First-principles data

We ran DFT (PBEsol) on rutile-type ruthenium oxide (+1.5% biaxial strain in the (110) plane) and found that its minimum optical phonon frequency ω_min at the Γ point (imaginary modes negative) is 183.7 cm⁻¹.
We ran GAM on MgHfN2 (space group R-3m, #166) and found that its minimum optical phonon frequency ω_min at the Γ point (imaginary modes negative) is 108.0 cm⁻¹.
When Pb2Sn2SeTe3 (space group R3m) (+0.5% biaxial strain in the (0001) plane) is calculated with DFT (r2SCAN) (remark: doubtful: the cells may differ in a second way, such as a distortion that only some of them made, so their differences needn't come from the stated change), the minimum optical phonon frequency ω_min at the Γ point (imaginary modes negative) is -42.50 cm⁻¹.
When Sc2SeTe2 (space group R-3m, #166) is calculated with DFT (LDA), the minimum optical phonon frequency ω_min at the Γ point (imaginary modes negative) is 60.04 cm⁻¹.
When CaIn2SnO6 (space group R3, #146) is calculated with hybrid DFT (HSE06), the minimum optical phonon frequency ω_min at the Γ point (imaginary modes negative) is 135.4 cm⁻¹.
When ordered AuGaS0.5Se1.5 (space group C2, #5) is calculated with DFT (r2SCAN) (remark: doubtful: this method may have relaxed the cell to another structure than the given one), the minimum optical phonon frequency ω_min at the Γ point (imaginary modes negative) is 41.69 cm⁻¹.
We ran PET-OMat-S (machine-learned potential) on La4CuIn3 (space group Pmm2) (+0.5% uniaxial strain along [010]) and found that its minimum optical phonon frequency ω_min at the Γ point (imaginary modes negative) is 22.02 cm⁻¹.
When Ti3Pt3Ge2C (space group I-4m2) is calculated with DFT (PBEsol), the minimum optical phonon frequency ω_min at the Γ point (imaginary modes negative) is 66.72 cm⁻¹.
When NbRh2Zn (space group P4/mmm, #123) is calculated with DFT (PBEsol), the minimum optical phonon frequency ω_min at the Γ point (imaginary modes negative) is 125.3 cm⁻¹.
We ran DFT (PBEsol) on ScPdPtSn (space group F-43m, #216) and found that its minimum optical phonon frequency ω_min at the Γ point (imaginary modes negative) is 62.43 cm⁻¹.
When Ba2LaNbO6 (space group C2/m, #12) (+2% uniaxial strain along [010]) is calculated with r2SCAN+D3(BJ), the minimum optical phonon frequency ω_min at the Γ point (imaginary modes negative) is 42.34 cm⁻¹, the orientationally averaged electronic relative permittivity εr,∞ is 4.486 and the direction-averaged n(0) is 2.118.
When Hf2SnS6 (space group P-3m1, #164) (at 1.5 GPa) is calculated with r2SCAN+D3(BJ), the minimum optical phonon frequency ω_min at the Γ point (imaginary modes negative) is 24.64 cm⁻¹.